Calculated properties

* charge-compensated Cr-doped tetragonal ZrO2 (P42/nmc) with Cr on 6.25% of cation sites and vacancies on 1.56% of O sites, zero stress, one Zr30Cr2O63 special quasirandom structure (SQS): r²SCAN+rVV10 effective coordination number of Cr 5.4, mean bond length of Cr 1.982 Å, effective coordination number of Zr 6.5, mean bond length of Zr 2.146 Å, effective coordination number of O 3.2, mean bond length of O 2.134 Å
* Si(001)-(2×1) slab with the remaining surface sites passivated by hydrogen, band of the antisymmetric deformation of SiH3 bonded to Ge (2 modes per cell) at the reacting site after the step SiH3CH3(g) → SiH3* + CH3* (at the two atoms of one dimer (bare Ge and bare Ge)), computational cell 2.4 nm² in area: GGA-PBEsol (remark: the product may have lower forms) harmonic wavenumber (intensity-weighted mean) 889 cm-1
* the gas-phase reaction SiF3(dmp) → SiF3 + dmp, dmp: 3-dimethylaminopropyl: ωB97M-V//PBE0-D3(BJ) (remark: not checked against measurements) bond dissociation enthalpy at 298 K 441.3 kJ/mol, Gibbs energy of reaction at 298 K and 1 bar 375 kJ/mol, Gibbs energy of reaction at 500 K and 1 bar 330 kJ/mol, Gibbs energy of reaction at 700 K and 1 bar 286 kJ/mol
* cyclo[CH2CH2CH2CH2CH2] adsorbed on N-terminated ε-TaN(10-11): r²SCAN+rVV10//rev-vdW-DF2 (remark: the same calculation in rev-vdW-DF2 missed its lab check on binding energies) harmonic free energy of adsorption at 10 Pa (200 °C) 0.30 eV, harmonic free energy of adsorption at 10 Pa (300 °C) 0.54 eV, harmonic free energy of adsorption at 10 Pa (400 °C) 0.79 eV
* amorphous TiO2 with 4.1 OH per nm², reaction C6H6N* + H2O → aniline + OH* at a full inhibitor layer of aniline (bound by aniline + OH* → C6H6N* + H2O; 2.7 per nm²), 1.46 nm² cell: r²SCAN+rVV10 (remark: this method missed its lab check on layers' densities and losses; one patch of a glass that a learned potential made) reaction energy (from the separated reactants to the adsorbed products) -1.07 eV, reaction energy (from the separated reactants to the separated products) -0.15 eV, desorption energy of the gaseous product 0.92 eV
* amorphous In-Ga-Zn oxide (In:Ga:Zn = 1:4:1), O atom (neighbours Ga at 1.82 Å (which has 4 O), Ga at 1.85 Å (3 O), Ga at 2.02 Å (5 O); 2.91 Å from the defect) at an O vacancy (charge +1; the missing O was bonded to 1 In and 2 Ga; nearest metals Ga at 1.7 Å, In at 2.2 Å, Ga at 2.7 Å, In at 3.4 Å and Ga at 3.4 Å): LAK on r²SCAN geometries (remark: a learned potential made the glass; this form is never the stable one in HSE06) net s spin on the atom (in its PAW sphere) 0.008 electrons, net p spin on the atom (in its PAW sphere) 0.037 electrons
* O in-diffusion at Si-terminated NiSi2(111), 2.0 O nm⁻², initial state: lowest-energy site ≤ 2.58 Å deep, final state: lowest-energy site 2.58–5.16 Å deep: r²SCAN+rVV10 + harmonic transition-state theory on rescaled rev-vdW-DF2 geometries and vibrations (remark: not checked against measurements) log10 of the rate constant in s⁻¹ (200 °C) -1.1, log10 of the rate constant in s⁻¹ (300 °C) 1.3, log10 of the rate constant in s⁻¹ (400 °C) 3.1
* Ir(acac)(CO) adsorbed on Al/Ir-terminated IrAl(110), acac: acetylacetonate: rev-vdW-DF2 (remark: this method missed its lab check) formation energy (against Ir(s), CH4(g), H2O(g) and H2(g)) 5.92 eV
* Ru(0001) (clean), band of the Mo-Cl stretch of Cl bonded to Mo (mixed with the Ru-O stretch of O bonded to Mo and Ru; one mode per cell) at the reacting site after the step MoO2Cl2 → MoO2Cl* + Cl*, computational cell 1.0 nm² in area: r²SCAN+rVV10 (remark: not checked against measurements; the product may have lower forms) infrared intensity (per cell, field normal to the surface) 16 km/mol
* hydroxyl-terminated wurtzite ZnO(0001) with bridging OH at a surface density of 5.6 nm⁻², surface Zn atom (bonded to 3 O, and to O of the adsorbate; 1.2 Å below the adsorbate-free surface's top heavy atom) beside reacted EtOH (split into C2H5O (on Zn) and H (on O)), surface coverage 0.92 nm⁻²: r²SCAN ΔSCF on r²SCAN+rVV10 geometries (remark: the slab has an unscreened polarization field; other products may be lower) final-state (screening) part of the Zn 2p3/2 shift (relative to the substrate's own line) 0.18 eV
* gas-phase reaction InHF2 → InHF + F: ωB97M-V//PBE0-D3(BJ) (remark: not checked against measurements) bond dissociation enthalpy at 298 K 467.6 kJ/mol, Gibbs energy of reaction at 298 K and 1 bar 427 kJ/mol, Gibbs energy of reaction at 500 K and 1 bar 399 kJ/mol, Gibbs energy of reaction at 700 K and 1 bar 371 kJ/mol
* GaN, rhenium on the gallium site, spin magnetic moments of 2 and 1 μB in charge states +2 and +1, respectively: HISS (remark: such values missed their lab check) vertical emission energy if radiative (electron capture at charge +2) 1.15 eV, vertical photoionization energy (electron release from charge +1) 2.41 eV, vertical emission energy if radiative (hole capture at charge +1) 1.65 eV, vertical photoionization energy (hole release from charge +2) 2.91 eV
* chlorinated monoclinic HfO2(-111) at 2.3 terminal plus 6.9 bridging Cl per nm², etch step *HfCl2 + *O + HF(g) + HF(g) → *HfCl2-F + *O-H + HF(g) (HF splitting its H-F bond over HfCl2 and O, with a second HF as the proton's relay), at a site where one Hf atom starts bonded to O at 1.98, O at 2.03, O at 2.06, O at 2.17, O at 2.31, Cl at 2.42, Cl at 2.73 Å, 1.31 nm² cell: r²SCAN+rVV10 (remark: not checked against measurements; a better way to the gas may need less; a higher saddle may lie on the way; includes the strain of a crowded layer) overall barrier (largest rise from any state to a later one, desorption included) 1.35 eV
* 4H-SiC, fluorine on the carbon site neighboring a carbon vacancy, 4H polytype, charge -1, C1 symmetry, atom: the defect's F, with 1 Si as neighbours: PBEsol at r²SCAN's lattice single-atom (Einstein) wavenumber (stiffest axis, with all other atoms held) 606 cm-1
* gaseous OsOF⁺, singlet, cation of: fluorooxoosmium: PBE0-D3(BJ)//ωB97X-D3(BJ) (remark: a ground state's spin is unsure) electronic energy of the triplet relative to the singlet -0.02 eV
* 2H-WS2 in P63/mmc, C on W's site: HSE06 transition level above valence band (0/-1) 0.57 eV, transition level below conduction band (0/-1) 1.02 eV, transition level above valence band (-1/-2) 1.29 eV, transition level below conduction band (-1/-2) 0.30 eV
* the gas-phase dissociative ionization e⁻ + SnCl3(OiPr) → SnCl2(OiPr)⁺ + Cl + 2 e⁻: PBE0-D3(BJ)//ωB97X-D3(BJ) (remark: not checked against measurements) thermochemical threshold energy at 0 K 11.60 eV
* 180° ferroelectric domain wall lying in the (11-20) plane of wurtzite InN, armchair-type inversion domain boundary (IDB): r²SCAN (remark: not checked against measurements; one structure has almost no gap) wall energy 241.3 mJ/m², barrier for the whole wall to move one step 203.7 mJ/m²
* polar orthorhombic ZrO2 containing Si on 6.25% of the cation sites in a planar arrangement, adjacent cation planes normal to the b axis being filled in turn, no external stress, supercell composition Zr30Si2O64: r²SCAN+rVV10 effective coordination number of Si 4.7, mean bond length of Si 1.743 Å, effective coordination number of Zr 6.5, mean bond length of Zr 2.135 Å, effective coordination number of O 3.1, mean bond length of O 2.085 Å
* amorphous Si3N4 with 4.3 NH2 and 4.3 NH per nm², reaction W(CO)6 → WC6O6* (in which the surface's Si-N bond parts), 1.16 nm² cell, gas at 10 Pa: transition-state theory on r²SCAN+rVV10 (remark: this method missed its lab check on sticking probabilities; its edge-sharing tetrahedra may be unusually reactive; one patch of a glass that a learned potential made; the slab has a lower form) log10 of the prefactor of the reaction from the adsorbed state in s⁻¹ (250 °C) 11.3, log10 of the rate constant of the reaction from the adsorbed state in s⁻¹ (250 °C) -0.2
* Pd(001)/P4mm-KNbO3(001)/Pd(001) junction in short circuit, 16 cation planes thick, ending in NbO2 below and KO above, fcc Pd strained to fit the film, abrupt single-domain model, polarized toward the top interface, reached by spontaneous reversal from the opposite polarity, at the interface that the polarization points toward: r²SCAN+rVV10 (remark: not checked against measurements) distance from the film's outermost cations to the electrode's first plane 2.57 Å, buckling of the electrode's first plane 0.38 Å, Bader charge of the nearer half of the electrode 0.28 e/nm², mean Bader charge of the film's outermost O -1.12 e, greatest height of the film's O beyond its outermost cations 0.08 Å
* a-SiO2 (4.1 OH/nm²), diethylzinc adsorbed on a full inhibitor layer of (dimethylamino)trimethylsilane (bound by SiMe3(NMe2) + H* → SiC3H9* + C2H7N; 2.8 per nm²), less one molecule per cell,, 1.45 nm² of surface per supercell: transition-state theory on HSE06-D3(BJ)//r²SCAN+rVV10 (remark: not checked against measurements; one patch of a glass that a learned potential made; the slab has a lower form; with estimated vibrations) Arrhenius activation energy of molecular desorption (250 °C) 0.66 eV, log10 of the rate constant of molecular desorption in s⁻¹ (150 °C) 9.1, log10 of the rate constant of molecular desorption in s⁻¹ (250 °C) 10.6, log10 of the rate constant of molecular desorption in s⁻¹ (350 °C) 11.6
* hydroxylated m-ZrO2(-111) with 4.5 × 10¹⁴ bridging OH/cm², reaction [C4H10O3P]H* + HfCl4 → [C4H10O3P]HfCl3* + HCl at a full inhibitor layer of butylphosphonic acid (bound by BuPO3H2 + OH* → PC4H10O3* + H2O; 4.5 per nm²), A = 1.33 nm², P = 10 Pa: transition-state theory on HSE06-D3(BJ)//r²SCAN+rVV10 (remark: not checked against measurements; an unconfirmed saddle; the reference layer relaxed to a lower form; with estimated vibrations) Arrhenius activation energy of the reaction from the adsorbed state (250 °C) 1.52 eV, log10 of the rate constant of the reaction from the adsorbed state in s⁻¹ (250 °C) -1.6, log10 of the reaction probability per collision (250 °C) -5.3
* RhSi in Pnma, jump of one host Si atom into a neighboring Si vacancy, 3.71 Å jump with fractional vector -0.5, 0, -0.39: RPBE (remark: not checked against measurements) energy barrier 2.55 eV
* the aqueous cleavage of the Si-O bond of Si(OH)-O at a corner of the cube Si8O12, whose other corners bear H (a cluster model of SiO2) by HF, 3 further explicit waters, etchant at 1 mol/L, associative path: LC-ωPBE-D3(BJ)/SMD//B3LYP-D4 (remark: this method missed its lab check; in ωB97M-V/SMD it lies below a neighboring minimum, so is no barrier from that side) Gibbs energy of the first transition state relative to the separated reactants (Si-F forms, 25 °C) 26.5 kJ/mol
* Al(CH3)2Cl2* dissociation to Al(CH3)2Cl* + Cl* on the NiAl(110) surface exposing both Al and Ni: optB88-vdW//rev-vdW-DF2 (remark: the same calculation in rev-vdW-DF2 missed its lab check) activation barrier from the adsorbed reactant 0.35 eV
* the reaction Mo((CH3)3CN)* → Mo* + (CH3)3CN* on Mo(321): harmonic transition-state theory on rev-vdW-DF2 (remark: this method missed its lab check on barriers) log10 of the forward rate constant in s⁻¹ (200 °C) 6.0, log10 of the forward rate constant in s⁻¹ (300 °C) 7.1, log10 of the forward rate constant in s⁻¹ (400 °C) 8.0, log10 of the backward rate constant in s⁻¹ (300 °C, per site at unit coverages) 7.7
* Ag in Fm-3m, cubic, freestanding 3.05 nm thick membrane with (110) surface orientation, made, number of atomic layers: 21, T: 300 K, transport axis: [001]: PBEsol + non-self-consistent spin-orbit coupling on rescaled r²SCAN geometries (remark: not checked against measurements) ballistic conductance per width (Fermi level shifted by -0.2 eV) 28.9 G₀/nm, ballistic conductance per width (Fermi level shifted by -0.1 eV) 29.3 G₀/nm, ballistic conductance per width (Fermi level shifted by +0.1 eV) 30.2 G₀/nm, ballistic conductance per width (Fermi level shifted by +0.2 eV) 30.3 G₀/nm
* amorphous sp²-bonded BN, reaction B-N + H2 → B-H + H-N of one molecule with one B-N bond, at one 1.46 Å bond picked as typical, with the attacked B bonded to 3 N, and the leaving N to 3 B at angles of 119° and 129° to the bond: transition-state theory on r²SCAN+rVV10 (remark: not checked against measurements; the glass is a bond-switching model; the attacked bond doesn't fully break; no tunnelling or back reaction) log10 of the prefactor in s⁻¹ (including the zero-point term, 900 °C) 9.1
* ScF3 (bulk) in Pm-3m, etch reaction ScF3(s) + 2 CO(g) → ScF3(CO)2(g): rev-vdW-DF2//r²SCAN+rVV10 (remark: only r2SCAN+rVV10 has a lab check's verdict) overall reaction energy per atom removed 2.24 eV
* slab of Si0.5Ge0.5(100)-(2×1) with each dimer atom's dangling bond saturated by one Cl and a further 6.5 O atoms adsorbed per nm², periodic surface cell, 1.23 nm² in area: r²SCAN+rVV10 (remark: a rebuilt layer, which a real surface needn't reach; one random arrangement of the alloy) mean Bader charge before the modification (lifted surface Ge bonded to 1 O of the added atoms) 0.26 e, mean Bader charge after the modification (lifted surface Ge bonded to 1 O of the added atoms) 1.26 e
* α-Al2O3 in R-3c, rhombohedral, iridium on the aluminum site, spin magnetic moments of 1 and 0 μB in charge states -3 and -4, respectively: HSE06 (remark: one charge is never the lowest (negative U); an unsure charge correction; one vibration describes it poorly; such values missed their lab check) Huang Rhys factor (charge -3, from the geometry of charge -4) 56, effective phonon energy (charge -3, along the -3/-4 configuration coordinate) 29 meV, Huang Rhys factor (charge -4, from the geometry of charge -3) 43, effective phonon energy (charge -4, along the -3/-4 configuration coordinate) 37 meV, emission width at 0 K (hole capture at charge -4) 0.54 eV